Simulation summary

HSE06 hybrid DFT run on AlZn2SbO6 in R3, rhombohedral, same cell size and shape as ScZn2SbO6 finished: calculated smallest direct gap = 3.078 eV
SOGGA11 run on rock-salt YSe in Fm-3m (remark: without LO-TO splitting) finished: highest zone-center phonon = 208 cm-1
PET-OMat-S (machine-learned potential) run on Ru3CoCu6Al2 in Cm, monoclinic finished: formation energy = -0.03 eV/atom
GGA-PBEsol run on InBi3Se2Te4 in Imm2, orthorhombic finished: formation energy = -0.12 eV/atom
r2SCAN meta-GGA run on BaSrRhSn in R3m, rhombohedral finished: density of states within about 0.2 eV of the Fermi level = 0.993 states/eV per atom, mean Fermi velocity = 2.980 10⁵ m/s
SevenNet-l3i5 (machine-learned potential) run on ZrTa2WC4 in C2/m, monoclinic finished: shear modulus (Hill average) = 128.1 GPa, Young's modulus (Hill average) = 331.7 GPa, Poisson's ratio (Hill average) = 0.295, longitudinal speed of sound in a polycrystal = 5.984 km/s, transverse speed of sound in a polycrystal = 3.227 km/s, elastic Debye temperature = 474.3 K
rVV10 run on AuGaF5 in P4/n, tetragonal (remark: doubtful: differences from other cells or methods may come from unequal k-meshes, smearings or other settings) finished: density of states within about 0.4 eV of the Fermi level = 0.254 states/eV per atom
HSE06+BSE run on Li2AgF3 in P-3m1, trigonal, at 6 gigapascals finished: binding energy of the lowest direct exciton = 1.751 eV, energy of the lowest bright exciton = 3.488 eV
HSE06 hybrid DFT run on TiPdGe in P-62m, hexagonal finished: calculated band gap = 0.00 eV
GW (G0W0 from PBE) run on RbTe in Pbam, orthorhombic finished: calculated smallest direct gap = 2.258 eV
HSE12s run on BaNbS3 in Pm-3m finished: density of states within about 0.2 eV of the Fermi level = 0.231 states/eV per atom
GGA-PBEsol run on CaTi2O4-type magnesium aluminium oxide finished: electron effective mass = 0.36 m_e
r²SCAN+rVV10 run on Ag3AlGa2S6 in P31c, trigonal, ε = +2.4% along [11-20], all other strain components zero finished: calculated band gap = 1.42 eV
HSE06 hybrid DFT run on cesium silicofluoride (Cs2SiF6) in Fm-3m, cubic finished: calculated smallest direct gap = 9.330 eV
OFR2 run on NaCl-type neptunium monoselenide finished: calculated band gap = 0.00 eV
DFT-LDA run on carbon diselenide (CSe2) in Pa-3, cubic, at 1.5 gigapascals finished: electron effective mass = 1.21 m_e
HISS run on Ti3Pd2PtIn3 in P-62m, hexagonal (remark: doubtful) finished: volume = 17.8 Å³/atom
r2SCAN meta-GGA run on FeCo2Ni2 in R3m, rhombohedral, -1.5% equibiaxial strain in (0001) finished: density of states within about 0.2 eV of the Fermi level = 0.932 states/eV per atom, spin polarisation near the Fermi level = -72.45 %, largest spin moment on one atom = 2.689 μB
vdW-DF-cx run on CdMoN2 in P63mc, hexagonal, uniaxial strain ε = -1.5% along [0001] finished: density of states within about 0.2 eV of the Fermi level = 0.137 states/eV per atom
SevenNet-0 (machine-learned potential) run on RbTlSc2Te4 in P-6m2, hexagonal finished: volume = 33.5 Å³/atom
GFN1-xTB (tight binding) run on In4GaP4As in I-4m2, tetragonal finished: elastic constant C44 = 30.29 GPa, Poisson's ratio (Hill average) = 0.334, Vickers hardness (empirical estimate) = 3.767 GPa, longitudinal speed of sound in a polycrystal = 4.617 km/s, transverse speed of sound in a polycrystal = 2.307 km/s, elastic Debye temperature = 260.8 K
WC run on Li8Si in I4/mmm, tetragonal (remark: doubtful: it includes the strain energy of another functional's geometry) finished: formation energy = -0.09 eV/atom
PBEsol+DMFT run on Ta3NbW2Ag2 in Pmm2, orthorhombic finished: largest lasting moment of a d shell in the paramagnet = 0.136 μB, largest instantaneous moment of a d shell = 1.753 μB, mass enhancement of the quasiparticles = 1.025
HISS+SOC run on NaNbTe2 in P-6m2, hexagonal finished: calculated band gap = 0.53 eV
WC run on cubic SnTiO3 in Pm-3m, cubic, optimized from Pm-3m input geometry finished: energy relative to the P4mm structure = 71.08 meV/atom
r2SCAN meta-GGA run on Sr4PSbICl in P1 finished: hole mass (harmonic mean over directions) = 0.588 m_e, energy relative to the P2/m order = 6.049 meV/atom
TM run on Ca3Sc3Sn2TaO14 in P321, trigonal (remark: doubtful: it includes the strain energy of another functional's geometry) finished: formation energy = -2.82 eV/atom
HISS run on Sc2Pd9Ga in P4/mmm, tetragonal finished: calculated band gap = 0.00 eV
SevenNet-l3i5 (machine-learned potential) run on Y2O in P-3m1, trigonal, same cell size and shape as Sc2O finished: elastic constant C11 = 170.4 GPa, elastic constant C12 = 76.12 GPa, elastic constant C13 = 125.2 GPa, elastic constant C33 = 88.14 GPa, elastic constant C44 = 25.76 GPa
SCAN run on SnSi6C3Ge4 in R3m finished: density of states within about 0.4 eV of the Fermi level = 0.084 states/eV per atom
GGA-PBEsol run on Cd2SSe in P3m1, +2.25% shear strain between [11-20] and [1-100] finished: hole mass (harmonic mean over directions) = 0.233 m_e, energy relative to the unstrained cell = 0.633 meV/atom, shear stress = 0.345 GPa
r²SCANh run on LaNa2BiS4 in P-1 finished: calculated band gap = 3.21 eV